Calculated properties

We ran r2SCAN on HSE06 geometries on a boron–nitrogen divacancy (Vac$_{\mathrm{B}}$–Vac$_{\mathrm{N}}$) in h-BN (space group P6$_{3}$/mmc, no. 194) (at the measured lattice, charge -1, spin 1/2, about C2v symmetry, nucleus: N with 3 B at 1.44 to 1.50 Å, 2.48 Å from the atom with the most spin, mean of 2 alike) and found that its quadrupole coupling eQVzz/h of ¹⁴N is 0.30 MHz and its net spin on the atom (in its Voronoi cell) is 0.023 electrons.

When interstitial Fe (Fe$_{\mathrm{i}}$) in β-Si$_{3}$N$_{4}$ (charge 0, spin 1, about S6 symmetry, nucleus: N with 3 Si at 1.74 to 1.75 Å, 2.48 Å from the atom with the most spin, mean of 6 alike) is calculated with r2SCAN on HSE06 geometries, the quadrupole coupling eQVzz/h of ¹⁴N is -1.66 MHz and the net spin on the atom (in its Voronoi cell) is 0.007 electrons.

When Al on N's site in wurtzite AlN (space group P63mc) (charge 0, spin 1, about C3v symmetry, nucleus: N with 4 Al at 1.87 to 1.92 Å, 3.17 Å from the atom with the most spin, mean of 6 alike) is calculated with DD-PBE0 on HSE06 geometries (remark: the sign means little, as η is near 1), the quadrupole coupling eQVzz/h of ¹⁴N is 0.36 MHz.

When the C–vacancy complex (C$_{\mathrm{N}}$–Vac$_{\mathrm{N}}$) in sinoite (Si$_{2}$N$_{2}$O) (charge -1, spin 1/2, about C1 symmetry, nucleus: N with 3 Si at 1.69 to 1.74 Å, 1.72 Å from the atom with the most spin) is calculated with r2SCAN on HSE06 geometries, the quadrupole coupling eQVzz/h of ¹⁴N is -1.81 MHz and the net spin on the atom (in its Voronoi cell) is 0.033 electrons.